First-principles data

tetragonal Nb2GeSi2As [P4mm] by PBEsol => D_calc 6.80 g/cm^3, signed distance to the hull of all other phases (positive above) 28 meV/atom, N(EF) 0.27 per eV per atom